Simulation summary

Compound & Space group & Theory & Total magnetic moment per atom [Bohr magnetons per atom] \\
\hline
Mg$_{3}$NF$_{3}$ & Pm$\bar{3}$m, #221 & r2SCAN & 0.0 \\
GaTiTaO$_{6}$ & P4$_{2}$nm, #102 & r2SCAN+rVV10 & 0.0 \\
La$_{4}$Pd$_{3}$Cu & Pmm2, #25 & LDA & 0.0 \\
Ti$_{3}$SbN & Cmcm, #63 & r2SCAN & 0.0 \\
PbBi$_{8}$Si$_{7}$O$_{28}$ & Cm, #8 & r2SCAN & 0.0 \\
Y2RuIn & P4/mmm & r2SCAN & 0.0 \\
CuAlTe2 & I-42d & HSE06 & 0.0 \\
YIn$_{5}$ & Cmmm, #65 & r2SCAN & 0.0 \\